Simulation summary

## Ni4Sn3Sb in C2/c, monoclinic
SevenNet-l3i5 (machine-learned potential) results
K_0: 114 GPa

## NbAu in P4/mmm
rSCAN results
DOS within ~0.2 eV of E_F: 0.756 states/eV per atom
average v_F: 5.696 10⁵ m/s

## Fe3Pt in Pm-3n, cubic, up-up-down magnetic order
HSE06 results
remark: doubtful
relative energy ΔE (FM start = 0): 288.6 meV per Fe atom

## AuInGa4Se8 in P-42m, tetragonal
HSE06 results
remark: doubtful: it includes the strain energy of another functional's geometry
formation energy: -0.6 eV per atom

## Mo2Ir3Ni3 in P-6m2, hexagonal
r²SCAN-L results
remark: doubtful: it includes the strain energy of another functional's geometry
formation energy: -0.2 eV per atom

## ordered Ga0.4Sc0.6N in C2/m, monoclinic
PBEsol results
harmonic mean of the directional hole effective masses: 0.471 m_0

## GaScAl2N4 in I-4m2
v2-sregTM results
electron effective mass: 0.32 m_0

## Co4AgIr in P4/mmm, tetragonal
SCAN results
DOS within ~0.2 eV of E_F: 0.862 states/eV per atom
spin polarization near the Fermi level: -39.81 %
largest on-site spin moment: 1.956 μB

## Ag2HgGeSOTe2 in P1, triclinic, (001) biaxial strain, ε = +0.5%
HSE06 results
computed minimum vertical band gap: 0.310 eV

## TaPt5 in P-62m, hexagonal
r2SCAN results
atomic volume: 16 Å3/atom

## NbNi7 in P-6m2, hexagonal
LDA results
DOS within ~0.2 eV of E_F: 1.292 states/eV per atom

## Mg4SnSe5 in R-3m, rhombohedral, +2.25% shear deformation between [0001] and [11-20]
r2SCAN results
mean nearest-neighbour distance: 2.745 angstrom
shortest bond length from Sn to its first coordination sphere: 2.961 angstrom
maximum distance from Sn to its first-shell neighbors: 3.007 angstrom

## NbRu5Al4 in P4/mmm, tetragonal, at 1.5 gigapascals
r2SCAN results
volume change: -0.653 %

## YFeB in P4/nmm, tetragonal
r2SCAN results
remark: doubtful: it relaxed to a cell whose proportions differ from the given one's by over 8%
formation energy: -0.3 eV per atom

## InGaB4As6 in Cm, monoclinic, [001] axis strained by -3%, remaining dimensions unchanged
r2SCAN results
strain energy E_s: 11.31 meV per atom
uniaxial normal stress (compression negative): -7.204 GPa

## Ta2Cr2AlC3 in P63/mmc, hexagonal, (0001) biaxial strain, ε = -0.5%
PBEsol results
magnetic moment per atom: 0.1 μB per atom

## Au7Al3 in C2/m, monoclinic
r2SCAN results
atomic volume: 17 Å3/atom

## ScRhGe in P-62m, +1.6% uniaxial strain along [11-20]
r2SCAN results
avg. transverse strain ε_T: -0.482 %

## Y8C2BiPb3 in Amm2, orthorhombic, (001) biaxial strain, ε = +0.8%
r2SCAN results
DOS within ~0.4 eV of E_F: 0.429 states/eV per atom
strain energy E_s: 1.700 meV per atom
average in-plane stress (σ_xx + σ_yy)/2 (tensile > 0): 1.255 GPa

## TiMnTe4 in C2/m, monoclinic, at 4 gigapascals
MS1 results
computed bandgap: 0.0 eV

## VSn in P213, cubic, at the lattice parameters of VGe
r²SCAN+SOC results
DOS within ~0.2 eV of E_F: 0.487 states/eV per atom

## Ca3SeO6 in R-3, rhombohedral
LDA results
atomic volume: 12 Å3/atom

## C6H10O6 in C2, monoclinic, at 6 gigapascals
rVV10 results
harmonic mean of the directional hole effective masses: 1.867 m_0

## Zn8AlGa in C2/m, -1% biaxial strain in the (001) plane
HSE06 results
remark: doubtful: it relaxed to a cell whose proportions differ from the given one's by over 8%
DOS within ~0.2 eV of E_F: 0.247 states/eV per atom
strain energy E_s: 1.372 meV per atom
average in-plane stress (σ_xx + σ_yy)/2 (tensile > 0): -1.398 GPa